DFT results

According to PBEsol, CoTiNi2N in P4/mmm, tetragonal (with the lattice vectors of CoPtNi2N) (remark: doubtful) has a density of states within about 0.4 eV of the Fermi level of 1.232 states/eV per atom, a spin polarisation near the Fermi level of -21.40 %, a highest zone-centre vibration of the computed cell of 701.0 cm⁻¹ and a largest spin moment on one atom of 0.801 μB.
At the HSE06 level, Hf2MoC3 in C2/m, monoclinic shows a density of states within about 0.4 eV of the Fermi level of 0.169 states/eV per atom.
At the PBEsol level, Y3NiAg2 in C2/m, monoclinic shows a density of states within about 0.4 eV of the Fermi level of 0.728 states/eV per atom and a highest zone-centre vibration of the computed cell of 176.0 cm⁻¹.
According to r2SCAN, In2Al2N3As in Cm, monoclinic has a density of states within about 0.4 eV of the Fermi level of 0.128 states/eV per atom and a highest zone-centre vibration of the computed cell of 618.3 cm⁻¹.
At the HSE06+D3(BJ) level, ordered TaTe1.5Se0.5 in P-3m1, trigonal shows a density of states within about 0.4 eV of the Fermi level of 0.437 states/eV per atom and an energy of mixing from TaSe2 and TaTe2 in the P-3m1 structure of 9.852 meV/atom.
At the HSE06 level, Rh shows a density of states within about 0.4 eV of the Fermi level of 0.862 states/eV per atom.
According to PBEsol, AgAu in Pmma, orthorhombic has a density of states within about 0.4 eV of the Fermi level of 0.279 states/eV per atom, a highest zone-centre vibration of the computed cell of 174.0 cm⁻¹ and an energy of mixing from Au and Ag in the P63/mmc structure of -59.03 meV/atom.
According to HSE06, Sb2GaP3 in R3, rhombohedral (with the lattice vectors of In2GaP3) has a density of states within about 0.4 eV of the Fermi level of 0.353 states/eV per atom.
According to vdW-DF3-opt2, Zr8CuRuRh2 in I4/mmm has a density of states within about 0.4 eV of the Fermi level of 0.790 states/eV per atom and an energy of mixing from Zr4RuRh and Zr4CuRh in the P4/mmm structure of 1.079 meV/atom.
According to PBEsol, NiSc in Pm-3m has a density of states within about 0.4 eV of the Fermi level of 0.680 states/eV per atom and a highest zone-centre vibration of the computed cell of 257.2 cm⁻¹.
At the SOGGA level, SnGe5 in Cm, monoclinic shows a density of states within about 0.4 eV of the Fermi level of 0.086 states/eV per atom.
At the HSE06 level, BaIrRhB2 in F222 shows a density of states within about 0.4 eV of the Fermi level of 0.173 states/eV per atom.
At the r2SCAN level, In7As2Bi5 in R3m, rhombohedral shows a density of states within about 0.4 eV of the Fermi level of 0.098 states/eV per atom.
At the PBEsol level, La4SeO3 in Pm-3m, cubic shows a density of states within about 0.4 eV of the Fermi level of 0.516 states/eV per atom, a shear modulus (Hill average) of 58.09 GPa, a Young's modulus (Hill average) of 148.0 GPa, a highest zone-centre vibration of the computed cell of 317.2 cm⁻¹, an energy of mixing from LaSe and LaO in the Fm-3m structure of 354.4 meV/atom and a Poisson's ratio (Hill average) of 0.274.
According to PBEsol, In2Sc3P5 in C2/m, monoclinic has a density of states within about 0.4 eV of the Fermi level of 0.248 states/eV per atom.
According to PBEsol, Cu2CoHfSe4 in I-42m, tetragonal has a density of states within about 0.4 eV of the Fermi level of 0.487 states/eV per atom and a largest spin moment on one atom of 1.975 μB.
According to HSE06, V3Zn6Al2Ga in C2/m, monoclinic has a density of states within about 0.4 eV of the Fermi level of 0.234 states/eV per atom.
According to rVV10, GeTe in P3m1 has a density of states within about 0.4 eV of the Fermi level of 0.122 states/eV per atom.
At the HSE03 level, L12 CrPd3 shows a density of states within about 0.4 eV of the Fermi level of 0.893 states/eV per atom, a spin polarisation near the Fermi level of -15.07 % and a largest spin moment on one atom of 3.828 μB.
At the HSE06 level, TaWO4 in P-421m, tetragonal shows a density of states within about 0.4 eV of the Fermi level of 0.284 states/eV per atom.
According to LDA, 2H-Ag has a density of states within about 0.4 eV of the Fermi level of 0.266 states/eV per atom, a highest zone-centre vibration of the computed cell of 200.4 cm⁻¹, a Drude plasma energy (mean over directions) of 9.285 eV, a Drude plasma energy (in the basal plane) of 9.259 eV, a Drude plasma energy (along c) of 9.337 eV and a resistivity times mean free path, ρλ (mean over directions) of 8.022 10⁻¹⁶ Ω m². Experiment gives Ag (Fm-3m) a plasma energy of 9.2 eV (Drude fit with constant interband permittivity), a plasma energy of 9.02 eV (Drude fit to optical data) and a plasma energy of 9.2 eV (Drude plasma energy).
At the AM05 level, ordered Ta1.5Nb2.5Au in Amm2, orthorhombic shows a density of states within about 0.4 eV of the Fermi level of 0.968 states/eV per atom.
At the TM level, LuScB4 in Pmmm, orthorhombic shows a density of states within about 0.4 eV of the Fermi level of 0.288 states/eV per atom and an energy of mixing from ScB2 and LuB2 in the P6/mmm structure of 5.803 meV/atom.
According to r2SCAN, ZrTa2Rh9 in P-3m1, trigonal (uniaxial [11-20] strain of -2%) has a density of states within about 0.4 eV of the Fermi level of 0.624 states/eV per atom, an energy relative to the unstrained cell of 7.925 meV/atom and a uniaxial stress, positive in tension of -8.838 GPa.